Calculated properties

1. clean Si(001)-2×1 (4-dimer supercell), neutral N atom on Si's site, surface supercell of 1.18 nm²: r²SCAN+rVV10 (remark: this method missed its lab check; includes a rearrangement of the surface; the dopant has lost some of that site's bonds) E_seg, 9th → 2nd layer (negative if favorable) -1.20 eV